Calculated properties

compound	system	method	remark	log10 of the rate constant of crossing the barrier in s⁻¹ (100 °C)	log10 of the rate constant of crossing the barrier in s⁻¹ (200 °C)	log10 of the rate constant of crossing the barrier in s⁻¹ (300 °C)	log10 of the rate constant of crossing the barrier in s⁻¹ (400 °C)
dimerized silicon (100)-(2×1) whose dimers each carry one hydrogen atom and one OH group, the latter always on the same side of the row	reaction O-H* + O-InMe2* → (O)2InMe* + CH4 (later ligand exchange; following O-H* + InMe3 → O-InMe2* + CH4; the grafted In is bonded to one O and one OH of the surface), simulation box cross-sectional area: 1.18 nm2	transition-state theory on rev-vdW-DF2//r2SCAN+rVV10	r2SCAN+rVV10 missed its lab check on barriers	-0.7	2.1	3.9	5.2